DFT results

Q: What does r2SCAN meta-GGA give for a neutral Pt_{Al} center in tetragonal AlPt6Mg (space group P4/mmm) (relative to the pure elements, supercell of 32 atoms)?
A: The defect formation energy is 3.30 eV.

Task: estimate the DFT-LDA result for a neutral Sb_{i} center in monoclinic GeBiSbTe4 (space group P2) (relative to the pure elements, supercell of 28 atoms) (remark: doubtful: it includes the strain energy of another functional's geometry).
Answer: defect formation energy -0.69 eV

Q: What does HSE06 hybrid DFT give for a neutral Sc vacancy in ScHfTaO6 (space group P42nm) (36-atom cell, from the pure elements) (remark: doubtful: it includes the strain energy of another functional's geometry)?
A: The defect formation energy is 16.20 eV.

Task: estimate the DFT (PBEsol) result for a neutral Ta-on-V antisite in TaVAl (space group Imma) (36-atom cell, from the pure elements).
Answer: defect formation energy 0.45 eV

Q: What does DFT-LDA give for a neutral Vac_{Ag} center in tetragonal AgNiCa2C (space group P4/mmm) (relative to the pure elements, supercell of 30 atoms) (remark: doubtful: it includes the strain energy of another functional's geometry)?
A: The defect formation energy is 0.54 eV.

Q: What does MACE-MPA-0 (machine-learned potential) give for a neutral Vac_{Ti} center in tetragonal AlPt2Ti (space group P4/mmm) (relative to the pure elements, supercell of 32 atoms)?
A: The defect formation energy is 1.90 eV.

Task: estimate the DFT (PBEsol) result for a neutral Vac_{Si} center in tetragonal Sc2SiO5 (space group I4_1/amd) (relative to the pure elements, supercell of 32 atoms).
Answer: defect formation energy 16.03 eV

Q: What does r2SCAN meta-GGA give for a neutral Se_{i} center in trigonal Pt5SSe9 (space group P3m1) (relative to the pure elements, supercell of 45 atoms) (remark: doubtful: it includes the strain energy of another functional's geometry)?
A: The defect formation energy is 2.03 eV.

Q: What does DFT (PBEsol) give for a neutral Xe_{i} center in hexagonal Pd6YSb4 (space group P-6m2) (relative to the pure elements, supercell of 33 atoms)?
A: The defect formation energy is 5.41 eV.

Task: estimate the DFT (PBEsol) result for a neutral Vac_{Pd} center (site 2 of 3) in orthorhombic Pd3PtFe4 (space group Cmmm) (relative to the pure elements, supercell of 32 atoms).
Answer: defect formation energy 2.26 eV

Task: estimate the optB86b-vdW result for a neutral Si vacancy in Ta2RuSi2 (space group C2/m) (30-atom cell, from the pure elements) (remark: doubtful: it includes the strain energy of another functional's geometry).
Answer: defect formation energy 3.14 eV

Q: What does r2SCAN meta-GGA give for a neutral Co_{Ni} center (next to 2 Co, 6 Fe and 4 Ni) in orthorhombic Ni3CoFe2 (space group Cmmm) (relative to the pure elements, supercell of 36 atoms)?
A: The defect formation energy is 0.15 eV.

Q: What does r2SCAN meta-GGA give for a neutral Fr vacancy in Fr2NaInBr6 (space group Fm-3m) (30-atom cell, from the pure elements)?
A: The defect formation energy is 5.55 eV.

Q: What does DFT-LDA give for a neutral Vac_{Au} center (site 2 of 5) in orthorhombic Sn2In6AgAu7 (space group Pmm2) (relative to the pure elements, supercell of 32 atoms) (remark: doubtful: it includes the strain energy of another functional's geometry)?
A: The defect formation energy is 0.88 eV.

Task: estimate the r2SCAN meta-GGA result for a neutral Ga_{In} center (site 1 of 2) in rhombohedral GaIn2Sc2N5 (space group R3m) (relative to the pure elements, supercell of 30 atoms) (remark: doubtful: it includes the strain energy of another functional's geometry).
Answer: defect formation energy -0.37 eV

Q: What does SevenNet-0 (machine-learned potential) give for a neutral Va_{Te} center (site 3 of 4) in orthorhombic VMo2WTe8 (space group Pmm2) (relative to the pure elements, supercell of 24 atoms) (remark: doubtful: it includes the strain energy of another functional's geometry)?
A: The defect formation energy is 1.36 eV.

Q: What does PBEsol+D3 give for a neutral H_{i} center in trigonal Sr7Ba2 (space group P-31m) (Ba-rich limit, 27-atom supercell) (remark: doubtful: it includes the strain energy of another functional's geometry)?
A: The defect formation energy is -1.12 eV.

Q: What does DFT (PBEsol) give for a neutral C vacancy (next to 3 Mo and 3 Zr) in Zr2Ta2MoC5 (space group C2/m) (30-atom cell, from the pure elements)?
A: The defect formation energy is -0.23 eV.

Task: estimate the PET-MAD-S 1.6 (machine-learned potential) result for a neutral Pt interstitial in Pt2AgTe3 (space group P-3m1) (36-atom cell, from the pure elements).
Answer: defect formation energy 0.75 eV

Task: estimate the DFT-LDA result for a neutral In_{S} center in trigonal In2SeS (space group P-3m1) (relative to the pure elements, supercell of 32 atoms) (remark: doubtful: it includes the strain energy of another functional's geometry).
Answer: defect formation energy 2.88 eV

Q: What does r²SCAN+D3(BJ)-ATM+SOC give for a neutral Vac_{C} center (next to 3 Mo and 3 Ta) in trigonal MoWTa2C4 (space group P3m1) (relative to the pure elements, supercell of 32 atoms) (remark: doubtful: it includes the strain energy of another functional's geometry)?
A: The defect formation energy is 1.55 eV.

Task: estimate the DFT (PBEsol) result for a neutral Vac_{Co} center in rhombohedral NiCoHf2Si2 (space group R3m) (relative to the pure elements, supercell of 24 atoms).
Answer: defect formation energy 0.49 eV

Task: estimate the rSCAN result for a neutral N_{i} center in AlB2-type VB2 (B-rich limit, 24-atom supercell) (remark: doubtful: it includes the strain energy of another functional's geometry).
Answer: defect formation energy 5.08 eV

Task: estimate the WC result for a neutral Pd_{Zn} center (next to 4 Pd and 4 Zn) in cubic Zn2PdTi (space group F-43m) (relative to the pure elements, supercell of 32 atoms) (remark: doubtful: it includes the strain energy of another functional's geometry).
Answer: defect formation energy 0.11 eV